Cs2SbOF5 (I4mm, tetragonal), (100) surface plane, 6.3-Å-thick slab
functional: hybrid DFT (HSE06)
electron affinity: 1.81 eV

Sn2MgO3 (Pmmn, orthorhombic)
functional: MGGAC
calculated smallest direct gap: 1.806 eV

InAuHf (P-6m2, hexagonal), Ge on the In site, substitution level 1/12
functional: PET-OMat-S (machine-learned potential)
substitution energy: -0.25 eV

ordered Sn1.75Si0.25GeC (Cm, monoclinic)
functional: PET-MAD-S 1.6 (machine-learned potential)
longitudinal speed of sound in a polycrystal: 4.889 km/s
transverse speed of sound in a polycrystal: 2.734 km/s
elastic Debye temperature: 329.7 K